First-principles data

r2SCAN with spin–orbit coupling predicts that C22H26Cd2N8O18 (P-1, no. 2) has a valence-band spin-splitting energy of 0.00 meV, a spin-splitting parameter α of the valence band of 0.00 eV Å, a spin-orbit-induced spin splitting in the conduction band of 0.00 meV and a conduction band spin splitting parameter α_c of 0.00 eV Å. r2SCAN with spin–orbit coupling predicts that ScInO2Cl2 (Pmm2) has a valence-band spin-splitting energy of 0.00 meV and a spin-orbit-induced spin splitting in the conduction band of 0.00 meV. r2SCAN with spin–orbit coupling gives C15H12N2O (P-1, no. 2) a valence-band spin-splitting energy of 0.00 meV, a spin-splitting parameter α of the valence band of 0.00 eV Å, a spin-orbit-induced spin splitting in the conduction band of 0.00 meV and a conduction band spin splitting parameter α_c of 0.00 eV Å. r2SCAN with spin–orbit coupling predicts that WFeSi (F-43m, no. 216) has a valence-band spin-splitting energy of 13 meV, a spin-splitting parameter α of the valence band of 0.23 eV Å, a spin-orbit-induced spin splitting in the conduction band of 0.00 meV and a conduction band spin splitting parameter α_c of 0.26 eV Å. r2SCAN with spin–orbit coupling gives NaCdAlF6 (Pnma, no. 62) a valence-band spin-splitting energy of 0.00 meV, a spin-splitting parameter α of the valence band of 0.00 eV Å, a spin-orbit-induced spin splitting in the conduction band of 0.00 meV and a conduction band spin splitting parameter α_c of 0.00 eV Å. r2SCAN with spin–orbit coupling predicts that OsGa2 (Fddd, no. 70) has a valence-band spin-splitting energy of 0.00 meV, a spin-splitting parameter α of the valence band of 0.00 eV Å, a spin-orbit-induced spin splitting in the conduction band of 0.00 meV and a conduction band spin splitting parameter α_c of 0.00 eV Å. r2SCAN with spin–orbit coupling gives RbLuMgSe3 (Cmcm, no. 63) a valence-band spin-splitting energy of 0.00 meV, a spin-splitting parameter α of the valence band of 0.00 eV Å, a spin-orbit-induced spin splitting in the conduction band of 0.00 meV and a conduction band spin splitting parameter α_c of 0.00 eV Å. r2SCAN with spin–orbit coupling predicts that Sr4Cu2O7 (P21/c) has a valence-band spin-splitting energy of 0.00 meV, a spin-splitting parameter α of the valence band of 0.00 eV Å, a spin-orbit-induced spin splitting in the conduction band of 0.00 meV and a conduction band spin splitting parameter α_c of 0.00 eV Å. r2SCAN with spin–orbit coupling predicts that K2CuP (Cmcm) has a valence-band spin-splitting energy of 0.00 meV, a spin-splitting parameter α of the valence band of 0.00 eV Å, a spin-orbit-induced spin splitting in the conduction band of 0.00 meV and a conduction band spin splitting parameter α_c of 0.00 eV Å. r2SCAN with spin–orbit coupling gives BiSbO3 (C2/c, no. 15) a valence-band spin-splitting energy of 0.00 meV, a spin-splitting parameter α of the valence band of 0.00 eV Å, a spin-orbit-induced spin splitting in the conduction band of 0.00 meV and a conduction band spin splitting parameter α_c of 0.00 eV Å. r2SCAN with spin–orbit coupling predicts that BaZrWO6 (P-31c, no. 163) has a valence-band spin-splitting energy of 0.00 meV, a spin-splitting parameter α of the valence band of 0.00 eV Å, a spin-orbit-induced spin splitting in the conduction band of 0.00 meV and a conduction band spin splitting parameter α_c of 0.00 eV Å. r2SCAN with spin–orbit coupling predicts that CsCa(NO2)3 (R3, no. 146) has a valence-band spin-splitting energy of 4 meV and a spin-orbit-induced spin splitting in the conduction band of 0.00 meV. r2SCAN with spin–orbit coupling gives ordered SnI0.5Cl1.5 (C2/m, no. 12) a valence-band spin-splitting energy of 0.00 meV, a spin-splitting parameter α of the valence band of 0.00 eV Å, a spin-orbit-induced spin splitting in the conduction band of 0.00 meV and a conduction band spin splitting parameter α_c of 0.00 eV Å. r2SCAN with spin–orbit coupling predicts that C14H13NO7 (P21) has a valence-band spin-splitting energy of 0.00 meV and a spin-orbit-induced spin splitting in the conduction band of 0.00 meV. r2SCAN with spin–orbit coupling gives Ca3TeO6 (R3) a valence-band spin-splitting energy of 0.00 meV and a spin-orbit-induced spin splitting in the conduction band of 0.00 meV. r2SCAN with spin–orbit coupling predicts that Cd2BeO3 (Cmc21, no. 36) has a valence-band spin-splitting energy of 0.00 meV and a spin-orbit-induced spin splitting in the conduction band of 0.00 meV.